Computed values

[hybrid DFT (HSE06)] zircon-type HfO₄Si, substitutional Ge on the Hf site (Ge_Hf), charge +1, spin 1/2, about C1 symmetry, nucleus: Ge with 6 O at 1.89 to 2.01 Å, part of the defect, 2.91 Å from the atom with the most spin (remark: the isotropic part lacks core polarization): principal HFCC A(⁷³Ge), smallest in magnitude = -0.50 MHz, intermediate-magnitude principal value of the ⁷³Ge hyperfine tensor = -0.60 MHz, ⁷³Ge principal hyperfine coupling constant (largest in magnitude) = -0.67 MHz